Simulation summary

At the transition-state theory on rev-vdW-DF2//r²SCAN+rVV10 level, the reaction O-[C3H9Si]* + Ru(EtCp)2 → O-Ru(EtCp)* + [C3H9Si]EtCp (Ru(EtCp)2 = bis(ethylcyclopentadienyl)ruthenium) at a full inhibitor layer of (dimethylamino)trimethylsilane (bound by SiMe3(NMe2) + H* → SiC3H9* + C2H7N; 3.1 per nm²) on hydroxylated monoclinic HfO2(-111), with 2.3 terminal OH and 2.3 bridging OH per nm² (1.31 nm² cell, gas at 10 Pa) (remark: not checked against measurements; crowded by its periodic images; from a constrained structure, not a true saddle; the final products' energy is unknown; with estimated vibrations) shows a log₁₀ of the net reaction rate per surface site (s⁻¹) at 150 °C, side reactions ignored of -66.0, a log₁₀ of the net reaction rate per surface site (s⁻¹) at 250 °C, side reactions ignored of -53.6 and a log₁₀ of the net reaction rate per surface site (s⁻¹) at 350 °C, side reactions ignored of -45.2. At the transition-state theory on optB88-vdW//r²SCAN+rVV10 level, the reaction Mo(CO)6 → Mo(CO)5* + CO* at a full inhibitor layer of pivalic acid (bound by tBuCOOH → C5H9O2* + ½ H2; 3.9 per nm²), less one molecule per cell, on clean TiN(100) surface (1.78 nm² cell, gas at 10 Pa) (remark: not checked against measurements; with estimated vibrations) shows a log10 of the reactive uptake coefficient at 250 °C of -28.6.